| Formula | Symmetry | Case | Method | Remark | Result |
|---|---|---|---|---|---|
| α-quartz germanium(IV) oxide | P3_121, trigonal | chromium interstitial, at the energy minimum of the migration path | r²SCAN | a rival form or path lies close; not checked against measurements | V_rel (q = +3, EF = VBM) -2.3 Å^3; relaxation volume for q = +3, EF at the CBM 17.7 Å^3 |
| 4H-carborundum | P6_3mc, hexagonal | silicon-site boron complexed with a missing silicon atom, lowest-energy configuration for each charge state | r²SCAN | the spin is unsure; not checked against measurements | V_rel (q = -1, EF = VBM) -3.1 Å^3; relaxation volume for q = -1, EF at the CBM -3.4 Å^3; gradient of formation energy against tensile biaxial strain, (001) plane, charge -1, p-type limit (EF at VBM) 106 meV/%; lowest slope of formation energy vs. tensile strain among defect orientations, uniaxial stress along [100], charge -1, Fermi level at the valence band maximum 2 meV/%; max ∂E_form/∂ε for [100] uniaxial stress, tension positive, maximum taken over orientations, charge state q = -1, εF = VBM 69 meV/% |
| alpha-quartz silicon(IV) oxide | - | silicon-site germanium complexed with silicon-site magnesium, lowest-energy configuration for each charge state | DD-r2SCAN | not checked against measurements | V_rel (q = -1, EF = VBM) 18.2 Å^3; relaxation volume for q = -1, EF at the CBM -2.4 Å^3 |
| monoclinic hafnium(IV) oxide | - | hafnium-site scandium complexed with hafnium-site tungsten, lowest-energy configuration for each charge state | HSE06 | not checked against measurements | V_rel (q = +1, EF = VBM) -5.6 Å^3; relaxation volume for q = +1, EF at the CBM -5.5 Å^3; gradient of formation energy against tensile biaxial strain, (001) plane, charge +1, p-type limit (EF at VBM) 131 meV/%; rate of change of formation energy with axial tensile strain, stress applied along [100] only, charge +1, electron chemical potential at the valence band maximum 65 meV/% |
| wurtzite GaN | P63mc | Zn on Ga's site next to a vacancy of N, in its lowest form at each charge | HSE06 | not checked against measurements | defect relaxation volume for q = 0 -1.1 Å^3; strain derivative of the formation energy in charge state 0 under tensile biaxial strain in the (001) plane 32 meV/%; formation energy change per unit tensile strain under [100] uniaxial stress, defect charge 0 11 meV/% |
| zinc-blende GaP | F-43m | N on P's site next to Si on Ga's site, in its lowest form at each charge | HSE06 | the pair may not be bound; not checked against measurements | V_rel (q = +1, EF = VBM) -26.1 Å^3; relaxation volume for q = +1, EF at the CBM -29.2 Å^3; gradient of formation energy against tensile biaxial strain, (001) plane, charge +1, p-type limit (EF at VBM) 163 meV/%; lowest slope of formation energy vs. tensile strain among defect orientations, uniaxial stress along [110], charge +1, Fermi level at the valence band maximum 73 meV/%; max ∂E_form/∂ε for [110] uniaxial stress, tension positive, maximum taken over orientations, charge state q = +1, εF = VBM 86 meV/% |
| zinc-blende GaAs | F-43m | interstitial Ag, in the lowest form on its migration path | HSE06 | a rival form or path lies close; the same calculation in r2SCAN missed its lab check | V_rel (q = +1, EF = VBM) 17.7 Å^3; relaxation volume for q = +1, EF at the CBM 36.5 Å^3 |